Compound  System  Functional  Remark  Smallest of the three pseudocubic lattice parameters [Å]  Intermediate-length cell edge in the pseudocubic setting [Å]  Maximum pseudocubic lattice parameter [Å]
HfO2:Mg (3.12 cat%) in the monoclinic P21/c phase with compensating V_O on 1.56% of sites  in-plane cell vectors of the polar phase's (111) plane scaled by +3% biaxial strain, own orientation of lowest energy, one special quasi-random Hf31MgO63 cell  r2SCAN+rVV10  not checked against measurements  4.964  5.122  5.317
Hf0.5Zr0.5O2 with the antipolar Pbca structure  in-plane cell vectors of the polar phase's (111) plane scaled by -2% biaxial strain, own orientation of lowest energy, one special quasi-random Hf16Zr16O64 cell  r²SCAN  not checked against measurements  4.996  5.045  5.213
Y,Ta co-doped antipolar orthorhombic Pbca ZrO2 with 3.12% Y and 3.12% Ta on the cation sites  0 GPa, Zr30YTaO64 quasirandom supercell, single configuration  GGA-PBEsol  not checked against measurements  5.026  5.075  5.250
monoclinic (P21/c) HfO2 with Gd on 6.25% of the cation sites and compensating vacancies on 1.56% of the O sites  clamped to the polar phase's (111) plane at +1% biaxial strain, in its own lowest orientation, one quasi-random Hf30Gd2O63 cell  r²SCAN  not checked against measurements; the monoclinic phase is strongly distorted  5.098  5.211  5.447
dual cation-doped m-Hf0.5Zr0.5O2 (P21/c) with La on 6.25% and Ge on 3.12% of cation sites and charge-compensating vacancies on 1.56% of O sites  0 GPa, Zr15Hf14La2GeO63 quasirandom supercell, single configuration  HSE  not checked against measurements  5.164  5.191  5.351
tetragonal polymorph of ZrO2 (P42/nmc) with cerium replacing 12.5% of the host cations  in-plane cell vectors of the polar phase's (111) plane scaled by -2% biaxial strain, own orientation of lowest energy, one special quasi-random Zr28Ce4O64 cell  GGA-PBEsol  not checked against measurements  5.093  5.100  5.206
tetragonal (P42/nmc) ZrO2 with La on 3.12% of the cation sites, Y on 3.12% of the cation sites and compensating vacancies on 1.56% of the O sites  stress-free, one quasi-random Zr30LaYO63 cell  LDA  not checked against measurements  5.056  5.060  5.118
tetragonal (P42/nmc) ZrO2 with Gd on 12.5% of the cation sites and F on 6.25% of the anion sites  stress-free, one quasi-random Zr28Gd4O60F4 cell  r2SCAN+rVV10  not checked against measurements  5.140  5.141  5.232
tetragonal (P42/nmc) ZrO2 with Er on 6.25% of the cation sites and compensating vacancies on 1.56% of the O sites  clamped to the polar phase's (111) plane at 0% biaxial strain, in its own lowest orientation, one quasi-random Zr30Er2O63 cell  LDA  not checked against measurements  5.043  5.055  5.123
Hf0.5Zr0.5O2:Ba (6.25 cat%) in the monoclinic P21/c phase with compensating V_O on 3.12% of sites  in-plane cell vectors of the polar phase's (111) plane scaled by -2% biaxial strain, own orientation of lowest energy, one special quasi-random Hf15Zr15Ba2O62 cell  r2SCAN+rVV10  not checked against measurements  5.113  5.145  5.327
tetragonal (P42/nmc) Hf0.5Zr0.5O2 with Si on 12.5% of the cation sites  stress-free, one quasi-random Hf14Zr14Si4O64 cell  LDA  not checked against measurements; the tetragonal cell is distorted, and is tetragonal only on average  4.959  5.019  5.147
germanium-doped ZrO2 in the monoclinic P21/c structure (12.5% of cation sites, layer-by-layer filling of adjoining cation planes perpendicular to the ferroelectric phase's a axis)  no external stress, supercell composition Zr28Ge4O64  HSE  not checked against measurements  5.103  5.128  5.321
ZrO2 with the monoclinic P21/c structure and 6.25% cationic substitution by Si  0 GPa, Zr30Si2O64 quasirandom supercell, single configuration  HSE  not checked against measurements  5.135  5.179  5.361
dual cation-doped m-ZrO2 (P21/c) with Gd on 6.25% and Ga on 6.25% of cation sites and charge-compensating vacancies on 3.12% of O sites  0 GPa, Zr28Gd2Ga2O62 quasirandom supercell, single configuration  r2SCAN+rVV10  not checked against measurements  5.148  5.197  5.319
P42/nmc-phase ZrO2 whose cation sites are 3.12% Sr and whose O sites are 1.56% vacant, the vacancies compensating the dopant  in-plane cell vectors of the polar phase's (111) plane scaled by -3% biaxial strain, own orientation of lowest energy, one special quasi-random Zr31SrO63 cell  r2SCAN+rVV10  not checked against measurements; the tetragonal cell is distorted, and is tetragonal only on average  5.125  5.129  5.274
t-phase ZrO2 (space group P42/nmc) with 6.25 cation% Sc and 6.25 cation% Ta  0 GPa, Zr28Sc2Ta2O64 quasirandom supercell, single configuration  LDA  not checked against measurements  5.020  5.025  5.110
Sr-doped antipolar orthorhombic Pbca HfO2 with 3.12% Sr on the cation sites and 1.56% charge-compensating O vacancies on the O sites  in-plane cell vectors of the polar phase's (111) plane scaled by -3% biaxial strain, own orientation of lowest energy, one special quasi-random Hf31SrO63 cell  r²SCAN  not checked against measurements  4.965  5.041  5.186
ZrO2 in the non-polar Pbcn phase with Mo substituting on 12.5% of cation sites and cation vacancies on 6.25% of cation sites compensating the charge  0 GPa, Zr26Mo4O64 quasirandom supercell, single configuration  r2SCAN+rVV10  not checked against measurements  5.023  5.097  5.416
t-HfO2 (space group P42/nmc) co-doped with 12.5% Al and 6.25% Ti on cation sites plus 3.12% compensating V_O per O site  0 GPa, Hf26Al4Ti2O62 quasirandom supercell, single configuration  HSE  not checked against measurements; the tetragonal cell is distorted, and is tetragonal only on average  5.026  5.034  5.180
tetragonal (P42/nmc) Hf0.5Zr0.5O2 with Si on 6.25% of the cation sites  clamped to the polar phase's (111) plane at -2% biaxial strain, in its own lowest orientation, one quasi-random Hf15Zr15Si2O64 cell  r²SCAN  not checked against measurements; the tetragonal cell is distorted, and is tetragonal only on average  5.061  5.105  5.240
Mg-doped antipolar orthorhombic Pbca ZrO2 with 3.12% Mg on the cation sites and 1.56% charge-compensating O vacancies on the O sites  in-plane cell vectors of the polar phase's (111) plane scaled by +1% biaxial strain, own orientation of lowest energy, one special quasi-random Zr31MgO63 cell  GGA-PBEsol  not checked against measurements  5.054  5.097  5.273
Pbcn-phase HfO2 with Al substituting 6.25% of the cations, compensated by O vacancies at 1.56% of O sites  in-plane cell vectors of the polar phase's (111) plane scaled by +1% biaxial strain, own orientation of lowest energy, one special quasi-random Hf30Al2O63 cell  r²SCAN  not checked against measurements  4.976  5.149  5.520
Y-doped antipolar orthorhombic Pbca ZrO2 with 6.25% Y on the cation sites and 1.56% charge-compensating O vacancies on the O sites  in-plane cell vectors of the polar phase's (001) plane scaled by +3% biaxial strain, own orientation of lowest energy, one special quasi-random Zr30Y2O63 cell  GGA-PBEsol  not checked against measurements  4.916  5.218  5.423
polar orthorhombic (Pca21) ZrO2  film constrained in plane to the (111) net of the polar phase, biaxially strained by 0%, in its own energetically favored orientation  GGA-PBEsol  not checked against measurements  5.050  5.070  5.257